DFT results

| formula | symmetry | case | functional | remark | result |
|---|---|---|---|---|---|
| V6Al2C | Immm | neutral V vacancy (14-fold site), 36-atom cell | r2SCAN | - | DOS near E$_F$ (about ±0.4 eV) 0.735 states/eV per atom |
| Cr$_2$GaC MAX phase | - | Hg incorporated on the Ga sublattice, 1 in 8 | r2SCAN | - | maximum local spin moment 1.956 μ_B |
| Sc$_6$PtTe$_2$ | #189 | (10$\bar{1}$0)-oriented surface, 13.4 Å film | PBEsol | - | DOS near E$_F$ (about ±0.2 eV) 1.147 states/eV per atom |
| xenotime-type ScAsO$_4$ | - | neutral H interstitial, 36-atom cell, from the pure elements | MACE-MPA-0 (machine-learned potential) | - | formation enthalpy -0.23 eV |
| BaSrCuO$_3$ | #15 | - | PBEsol | doubtful: it relaxed to a cell whose proportions differ from the given one's by over 8% | DOS near E$_F$ (about ±0.4 eV) 0.134 states/eV per atom; mixing energy relative to Ba$_2$CuO$_3$ and Sr$_2$CuO$_3$ in the Immm structure 21.92 meV per atom |
| PoGa$_2$Se$_4$ | #87 | (100)-oriented surface, 11.3 Å film | OFR2 | doubtful: it includes the strain energy of another functional's geometry | specific surface energy 0.30 J/m² |
| AgAlSiSe4 | I-4 | - | PBEsol | - | hole conductivity effective mass (directional harmonic mean) 0.975 mₑ; modulus of rigidity (Hill average) 20.83 GPa; isotropic Young's modulus in the Voigt–Reuss–Hill (VRH) scheme 52.92 GPa; elastic modulus C$_{11}$ 55.83 GPa; elastic modulus C$_{12}$ 24.18 GPa; elastic modulus C$_{13}$ 32.59 GPa |
| Cs$_2$Ni$_3$S$_4$ | #69 | - | HSE06 | - | calculated energy gap 2.43 eV |
| CaMg$_4$Pd$_2$ | #136 | - | MACE-MPA-0 (machine-learned potential) | - | elastic modulus C$_{44}$ 29.23 GPa; Voigt-Reuss-Hill Poisson ratio ν$_{VRH}$ 0.327; longitudinal sound velocity v$_l$ (polycrystalline) 4.521 km s⁻¹; polycrystalline shear wave velocity 2.290 km s⁻¹; Debye temperature from elastic wave velocities 274.7 K |
| β-FeSO$_4$ | - | neutral H interstitial, 48-atom cell, from the pure elements | r2SCAN | - | formation enthalpy 1.98 eV |
| Sc$_3$IrGa$_2$Al$_3$ | #189 | - | PET-OMat-S (machine-learned potential) | - | elastic modulus C$_{44}$ 87.60 GPa; Voigt-Reuss-Hill Poisson ratio ν$_{VRH}$ 0.222; longitudinal sound velocity v$_l$ (polycrystalline) 5.768 km s⁻¹; polycrystalline shear wave velocity 3.450 km s⁻¹; Debye temperature from elastic wave velocities 435.0 K |
| BaCd$_2$ | #74 | - | r2SCAN+rVV10+SOC | - | DOS near E$_F$ (about ±0.2 eV) 0.678 states/eV per atom |
| Li$_4$CaSb$_2$ | #166 | - | HSE06 | - | formation energy from the elements -0.87 eV per atom |
| NbTi2C3 | P-3m1 | - | MACE-MPA-0 (machine-learned potential) | - | volume per atom 10.6 Å3/atom |
| HfZr6N7 | I4/mmm | - | PBEsol | - | elastic modulus C$_{33}$ 607.9 GPa; elastic modulus C$_{44}$ 129.5 GPa; Voigt-Reuss-Hill Poisson ratio ν$_{VRH}$ 0.242 |
| FeRhNi$_6$ | #187 | neutral Ni vacancy (site 1 of 2), 24-atom cell, from the pure elements | PET-OMat-S (machine-learned potential) | - | formation enthalpy 1.48 eV |